- H_i defect in amorphous In-Al-Zn oxide, cation ratio In:Al:Zn = 3:1:2, electron chemical potential at the CBM, ½H$_2$ as the reservoir: DD-PBE0 (remark: a learned potential made the glass; not checked against measurements) sample-to-sample standard deviation of the lowest-energy-site formation energy, charge state +1 0.13 eV, s.d. across samples of the lowest-energy-site defect formation energy (charge state -1, hydride-only data for charge state -1) 0.10 eV
- hydrogen interstitial (H_i) in amorphous In-Mg oxide with In:Mg = 5:1, electron chemical potential at the CBM, ½H$_2$ as the reservoir: r2SCAN meta-GGA (remark: a learned potential made the glass; not checked against measurements) sample-to-sample standard deviation of the lowest-energy-site formation energy, charge state +1 0.21 eV, s.d. across samples of the lowest-energy-site defect formation energy (charge state -1, hydride-only data for charge state -1) 0.17 eV
- hydrogen interstitial (H_i) in amorphous In-Si oxide with In:Si = 14:1, electron chemical potential at the CBM, ½H$_2$ as the reservoir: HISS (remark: a learned potential made the glass; not checked against measurements) sample-to-sample standard deviation of the lowest-energy-site formation energy, charge state +1 0.22 eV, s.d. across samples of the lowest-energy-site defect formation energy (charge state -1, hydride-only data for charge state -1) 0.36 eV